Simulation summary

Crystal & Space group & System & Method & Remark & Result \\
\hline
Y3IrO7 & C222_1, #20 & - & PBEsol & not the ground state & average DOS within approximately ±0.4 eV of the Fermi level 0.370 states/eV per atom; maximum site-projected spin moment 1.091 Bohr magnetons \\
FeCo3Al2 & P4/mmm, #123 & - & r2SCAN & - & average DOS within approximately ±0.4 eV of the Fermi level 0.278 states/eV per atom; spin polarization around the Fermi energy 17.20 %; maximum site-projected spin moment 3.042 Bohr magnetons \\
AlB2-type yttrium diboride & - & yttrium-site antimony, 1 out of 18 & r2SCAN & - & average DOS within approximately ±0.4 eV of the Fermi level 0.265 states/eV per atom \\
Sr2Ca6Ir & Fm-3m, #225 & iridium-site copper, 1 out of 4 & r2SCAN & - & average DOS within approximately ±0.4 eV of the Fermi level 0.893 states/eV per atom \\
Zr2Nb2C3 & C2/m, #12 & - & r2SCAN & - & average DOS within approximately ±0.4 eV of the Fermi level 0.307 states/eV per atom; G_VRH 140.8 GPa; E_VRH 344.0 GPa; νH 0.222; polycrystalline longitudinal sound velocity 7.527 km s⁻¹; S-wave velocity of the polycrystalline material 4.500 km s⁻¹ \\
IrAlO4 & Cmmm, #65 & - & PBEsol & - & average DOS within approximately ±0.4 eV of the Fermi level 0.449 states/eV per atom; G_VRH 119.3 GPa; E_VRH 307.2 GPa; νH 0.287; polycrystalline longitudinal sound velocity 7.079 km s⁻¹; S-wave velocity of the polycrystalline material 3.867 km s⁻¹ \\
V3S4 & C2/m & - & MS-PBEl & - & average DOS within approximately ±0.4 eV of the Fermi level 0.353 states/eV per atom; spin polarization around the Fermi energy 30.83 %; maximum site-projected spin moment 1.934 Bohr magnetons \\
CoNi4Cu3 & P3m1, #156 & copper-site silver (next to 3 Co and 9 Cu), with 16.7% silver & r2SCAN & - & average DOS within approximately ±0.4 eV of the Fermi level 0.891 states/eV per atom; spin polarization around the Fermi energy -65.16 %; maximum site-projected spin moment 1.970 Bohr magnetons \\
V2GaC & P63/mmc & Ru substituting for V, 1 in 16 & HSE06 & - & average DOS within approximately ±0.4 eV of the Fermi level 0.415 states/eV per atom \\
Ca2Au3InGa4 & P-4m2, #115 & neutral native calcium interstitial, cell size N_atoms = 30 & vdW-DF & - & average DOS within approximately ±0.4 eV of the Fermi level 0.388 states/eV per atom \\
ZrTa4C3 & P6_3/mmc, #194 & tantalum-site tin (6-fold site), with 12.5% tin & LDA & - & average DOS within approximately ±0.4 eV of the Fermi level 0.538 states/eV per atom \\
Rb2AcOsO6 & Fm-3m & Sr substituting for Rb, 1 in 8 & r2SCAN & - & average DOS within approximately ±0.4 eV of the Fermi level 0.544 states/eV per atom \\
Ag2IrF6 & P-31m & neutral O interstitial, 27-atom cell & r²SCAN+rVV10 & - & average DOS within approximately ±0.4 eV of the Fermi level 0.403 states/eV per atom; spin polarization around the Fermi energy -27.20 %; total spin magnetic moment of the cell 4.391 Bohr magnetons; maximum site-projected spin moment 0.695 Bohr magnetons \\
AuCu6Ga & P-6m2 & neutral Cu vacancy (site 2 of 2), 24-atom cell & PBEsol & - & average DOS within approximately ±0.4 eV of the Fermi level 0.287 states/eV per atom \\
AgCu2 & Fd-3m, #227 & neutral vacant copper site, cell size N_atoms = 24 & LDA & - & average DOS within approximately ±0.4 eV of the Fermi level 0.316 states/eV per atom \\
WMoGeSi3 & Cmcm, #63 & - & HSE06 & - & average DOS within approximately ±0.4 eV of the Fermi level 0.070 states/eV per atom \\
ScZr3Zn8 & P3m1, #156 & neutral vacant zirconium site (next to 1 Sc, 12 Zn and 3 Zr), cell size N_atoms = 36 & r²SCAN+D3(BJ) & - & average DOS within approximately ±0.4 eV of the Fermi level 0.807 states/eV per atom \\
AgGa6Sn & P4/mmm, #123 & - & r2SCAN & - & average DOS within approximately ±0.4 eV of the Fermi level 0.373 states/eV per atom \\
CaF2-type nickel disilicide & - & nickel-site magnesium, 1 out of 16 & r2SCAN & doubtful & average DOS within approximately ±0.4 eV of the Fermi level 0.293 states/eV per atom \\
HfCuSn & P31m & - & SOGGA & - & average DOS within approximately ±0.4 eV of the Fermi level 0.460 states/eV per atom \\
1T-platinum diselenide & - & platinum-site iridium, 1 out of 18 & LDA & - & average DOS within approximately ±0.4 eV of the Fermi level 0.239 states/eV per atom \\
Ba2Pt5Ga4 & Fmmm, #69 & - & rev-vdW-DF2 & - & average DOS within approximately ±0.4 eV of the Fermi level 0.398 states/eV per atom \\
La2Au3Ga5 & P-4m2, #115 & - & r²SCAN+D3(BJ) & - & average DOS within approximately ±0.4 eV of the Fermi level 0.435 states/eV per atom \\
V2CS & R-3m, #166 & - & HSE06 & - & average DOS within approximately ±0.4 eV of the Fermi level 0.471 states/eV per atom \\